[r2SCAN] iridium oxide (IrO2) (P4_2/mnm), interstitial H (H_{i}) diffusion, at the top of the highest barrier on the 3D diffusion pathway, 1 O neighboring H: shortest H-O interatomic distance = 1.03 Å, distance from H to the nearest ideal O lattice site = 1.00 Å, H hop length = 2.53 Å